1. PtF₃ in R3̄, #148: r²SCAN electron effective mass 3.10 electron masses
2. Li₂BaP₂O₇ in C2/c, #15: r²SCAN electron effective mass 0.54 electron masses
3. CsUPuO₆ in Imma, #74: r²SCAN electron effective mass 34.00 electron masses
4. NaCo₂As₃O₁₀ in P1̄, #2: r2SCAN+U electron effective mass 0.44 electron masses
5. CsMgZnCl₅ in C2/c, #15: r2SCAN+rVV10 electron effective mass 0.44 electron masses
6. HoYN2 in R-3m: r²SCAN electron effective mass 0.21 electron masses
7. C₂₄H₂₄CuN₆O₈S₂ in P1̄, #2: r2SCAN+rVV10 electron effective mass 14.00 electron masses
8. Ge₂SiO₆ in Ibam, #72: r²SCAN electron effective mass 0.51 electron masses
9. K₃NbTe₄ in I4̄3m, #217: r2SCAN+rVV10 electron effective mass 0.94 electron masses
10. KTlCdF₆ in P312, #149: r²SCAN electron effective mass 0.79 electron masses
11. NaZn(BH₄)₃ in P2₁/c, #14: r²SCAN electron effective mass 1.40 electron masses
12. Cu2MnGeS4 in I-42m: r²SCAN electron effective mass 0.51 electron masses
13. Np₂O₂BrCl in P4mm, #99: r²SCAN electron effective mass 1.40 electron masses
14. InTiF₅ in Immm, #71: r2SCAN+U electron effective mass 5.20 electron masses
15. SrGaSnH in P3m1, #156: r²SCAN electron effective mass 0.24 electron masses
16. HoMoO₄Br in P1̄, #2: r²SCAN electron effective mass 1.90 electron masses